Simulation summary

Calculations on MgLi2SiSe4 [I-42m] with SCAN yield a theoretical minimum direct band gap of 2.922 eV.
With r²SCAN, we obtain for GaCuMgSe$_3$ [Cm, No. 8] a volume per atom of 23.3 A^3/atom.
With PET-OMAD-S (machine-learned potential), we obtain for YCuOTe [P4/nmm] a G$_{VRH}$ of 32.13 GPa, a Hill-averaged Young's modulus of 84.62 GPa, an elastic stiffness coefficient c$_{11}$ of 164.9 GPa, an elastic stiffness coefficient c$_{12}$ of 53.71 GPa, an elastic stiffness coefficient c$_{13}$ of 47.36 GPa and an elastic stiffness coefficient c$_{33}$ of 94.08 GPa.
With PET-OMat-S (machine-learned potential), we obtain for TaTi$_2$N$_3$ [Immm, No. 71] a frequency of the lowest Γ-point optical mode (negative values denote imaginary frequencies) of 72.09 cm⁻¹.
Calculations on PtSnHfSe$_6$ [R3, No. 146] with rVV10 yield a volume per atom of 25.5 A^3/atom.
Calculations on FeSi-type ruthenium monosilicide with GAM yield a volume per atom of 12.4 A^3/atom.
With r²SCAN, we obtain for UAg$_2$O$_4$ [I4/mmm, No. 139] an electron effective mass of 0.50 mₑ.
With PBEsol, we obtain for double perovskite LuBa$_2$SbO$_6$ a volume per atom of 14.5 A^3/atom.
With HISS, we obtain for NiAs-type titanium(II) selenide (-2% biaxial strain in the (11-20) plane) a theoretical bandgap energy of 0.00 eV.
With PBEsol, we obtain for RuPdSrGe$_2$ [I$\bar{4}$m2, No. 119] a frequency of the lowest Γ-point optical mode (negative values denote imaginary frequencies) of 122.7 cm⁻¹, a ρ$_{ab}$ (phonon-limited, 300 K) of 21.37 μΩ-cm, a phonon-induced electrical resistivity in the c direction at 300 K of 12.83 μΩ-cm, a λ$_e$-ph of 0.219 and an electronic mean free path at T = 300 K of 11.88 nm.
Calculations on Al$_2$GaSb$_3$ [Cmc2$_1$, No. 36] with HSE06 yield a theoretical minimum direct band gap of 1.223 eV.
With LDA, we obtain for marcasite osmium dinitride a N(E) within ~0.2 eV of E$_F$ of 0.309 states/eV per atom.
With PET-OMAD-S (machine-learned potential), we obtain for cubic Ca2Sn [Fm-3m] (remark: without LO-TO splitting) a highest Γ-point phonon frequency of 164 cm⁻¹.
Calculations on ordered Cd$_{0.25}$Zn$_{0.75}$S [Amm2, No. 38] with r²SCAN yield a volumetric mass density of 4.120 g cm⁻³, a mean NN distance of 2.347 angstrom, a length of lattice vector a of 3.904 angstrom, a unit-cell edge length b of 9.341 angstrom, a unit cell dimension c of 9.656 angstrom and an average distance from the S site to its 4 nearest neighbors of 2.394 angstrom.
Calculations on RuCaSr$_3$N$_4$ [P1, No. 1] with SevenNet-0 (machine-learned potential) (remark: doubtful: it relaxed to a cell whose proportions differ from the given one's by over 8%) yield a G$_{VRH}$ of 15.15 GPa, a Hill-averaged Young's modulus of 40.66 GPa, a largest normal-mode wavenumber at the simulation cell's Brillouin-zone center of 573.0 cm⁻¹, an energy of mixing ΔE$_{mix}$ (reference states: Ca$_4$RuN$_4$ and Sr$_4$RuN$_4$, both in space group P$\bar{1}$) of -4.360 meV atom⁻¹, a ν$_{VRH}$ of 0.342 and a polycrystalline longitudinal sound velocity of 3.652 km s⁻¹.
Calculations on AlTlZnSe$_3$Te [P1, No. 1] (-0.5% biaxial strain in the (001) plane) with GW (G₀W₀@r2SCAN) yield a theoretical minimum direct band gap of 1.536 eV.
With LDA, we obtain for ordered Al$_{0.5}$In$_{0.5}$As$_{0.25}$Sb$_{0.75}$ [C2, No. 5] an electron effective mass of 0.04 mₑ.
With HLE17, we obtain for ordered ZrS$_{0.5}$Se$_{0.5}$Te [R3m, No. 160] a theoretical minimum direct band gap of 1.058 eV.
With HSEsol, we obtain for ordered Hf$_{0.5}$ZrTi$_{0.5}$N [Pm, No. 6] a theoretical bandgap energy of 0.00 eV.
Calculations on YNaSeTe [I2$_1$2$_1$2$_1$, No. 24] (+1.6% biaxial strain in the (001) plane, other dimensions held) with r²SCAN yield an E$_{strained}$ − E$_{unstrained}$ of 3.932 meV atom⁻¹ and a mean in-plane stress (negative in compression) of 1.114 GPa.
With HSE06, we obtain for B2 AuMg [Pm-3m] a N(E) within ~0.4 eV of E$_F$ of 0.231 states/eV per atom and a largest normal-mode wavenumber at the simulation cell's Brillouin-zone center of 251.6 cm⁻¹.
With HISS, we obtain for CuPd [R$\bar{3}$m, No. 166] a N(E) within ~0.2 eV of E$_F$ of 0.290 states/eV per atom and an average band velocity magnitude at E$_F$ of 9.114 10⁵ m/s.
With r²SCAN, we obtain for Cs2PdH6 [Fm-3m] (at 3 GPa) a length of lattice vector a of 8.539 angstrom, a volumetric mass density of 4.036 g cm⁻³, a mean NN distance of 1.943 angstrom and an average distance from the Cs site to its 12 nearest neighbors of 3.062 angstrom.
With optPBE-vdW, we obtain for AgMgCsSe$_2$ [Cmme, No. 67] an E$_f$ of -1.04 eV/atom.
Calculations on Cd3Hg3Se2Te4 [Cm] (+2.4% uniaxial strain along [010]) with PET-MAD-S 1.6 (machine-learned potential) (remark: without LO-TO splitting) yield a highest Γ-point phonon frequency of 168 cm⁻¹.
Calculations on ordered AlP$_{0.8}$As$_{0.2}$ [Imm2, No. 44] (at 4 GPa) with HSE06 yield a theoretical minimum direct band gap of 2.040 eV.
Calculations on BaKP [F$\bar{4}$3m, No. 216] with PBEsol+D3(BJ) yield an E$_f$ of -0.72 eV/atom.
With PBEsol, we obtain for PdAgTa [Ama2, No. 40] a volume per atom of 15.9 A^3/atom.
With r²SCAN, we obtain for HgZnMgO$_3$ [P2/m, No. 10] (+2% uniaxial strain along [001]) (remark: without LO-TO splitting) a highest Γ-point phonon frequency of 677 cm⁻¹.
Calculations on ZrSi$_5$N$_8$ [F$\bar{4}$3m, No. 216] with HSE06 yield a largest normal-mode wavenumber at the simulation cell's Brillouin-zone center of 1094 cm⁻¹ and an energy of mixing ΔE$_{mix}$ (reference states: Si$_3$N$_4$ and Zr$_3$N$_4$, both in space group Fd$\bar{3}$m) of 194.7 meV atom⁻¹.
Calculations on Ta2Ti2Ru [I4/mmm] with PBEsol yield a bulk modulus K of 183 GPa.
Calculations on NbZr$_2$Si$_2$ [P4/mbm, No. 127] with r²SCAN yield a volume per atom of 17.8 A^3/atom.